We ran r²SCAN+rVV10 on fluorinated wurtzite ZnO(10-10), with 11.9 F per nm² (remark: the surface is metastable, as it has a lower form; a thin slab's edges, which may be those of its other face) and found that its E_V relative to E_vac is -7.93 eV and its CBM energy relative to vacuum is -6.15 eV. We ran HSE06//r²SCAN+rVV10 on Si(100)-(2×1), with one H on each dimer atom (remark: a thin slab's edges, which may be those of its other face) and found that its E_V relative to E_vac is -5.43 eV and its CBM energy relative to vacuum is -3.59 eV. We ran r²SCAN+rVV10 + spin-orbit coupling on free-standing monolayer h-BN (remark: such values missed their lab check) and found that its absolute valence band edge energy on the vacuum scale is -6.04 eV. When bare diamond(100), with symmetric dimers (2×1) is calculated with HSE06//r²SCAN+rVV10 (remark: a thin slab's edges, which may be those of its other face), the E_V relative to E_vac is -6.29 eV and the CBM energy relative to vacuum is -3.85 eV. When bare bixbyite Y2O3(111) is calculated with r²SCAN+rVV10 (remark: a thin slab's edges, which may be those of its other face), the E_V relative to E_vac is -5.70 eV and the CBM energy relative to vacuum is -2.19 eV. When free-standing monolayer PdSe2 (pentagonal) is calculated with HSE (remark: such values missed their lab check), the absolute valence band edge energy on the vacuum scale is -5.97 eV. When bare InP(110) is calculated with HSE06//r²SCAN+rVV10 (remark: a thin slab's edges, which may be those of its other face), the E_V relative to E_vac is -5.60 eV and the CBM energy relative to vacuum is -3.91 eV. When GaAs(110), with one OH on each top Ga and one H on each top As is calculated with HSE06//r²SCAN+rVV10 (remark: the surface is metastable, as it has a lower form; a thin slab's edges, which may be those of its other face), the E_V relative to E_vac is -5.44 eV and the CBM energy relative to vacuum is -3.32 eV. We ran r²SCAN+rVV10 on bare monoclinic HfO2(-111) (remark: a thin slab's edges, which may be those of its other face) and found that its E_V relative to E_vac is -6.84 eV and its CBM energy relative to vacuum is -2.35 eV.